Simulation summary

The band of the Si-O stretch of OH bonded to Si (the lower in wavenumber of 2 such; one mode per cell) at the reacting site before the step O-H* + O-SiH3* → (O)2SiH2* + H2 (earlier: SiH3(NiPr2) binds at O-H and loses NiPr2 as HNiPr2) on amorphous SiO₂ with a surface OH density of 4.1 nm⁻² (simulation cell of 1.5 nm²) was studied in PBEsol (remark: not checked against measurements; one small patch, and a learned potential made the glass; rough, from few k-points), where its per-cell infrared absorption intensity summed over x and y in the surface plane equals 600 km/mol.